Simulation summary

r²SCAN+rVV10 predicts that a 2D sheet of Ta₂CSeTe (two monolayers in the same orientation, tellurium above tantalum) (remark: doubtful) has a workfunction of 5.15 eV.
r²SCAN+D3(BJ) predicts that a sheet of Co2AsTe2 (two layers, turned 180°, Te over Te) has a workfunction of 4.72 eV.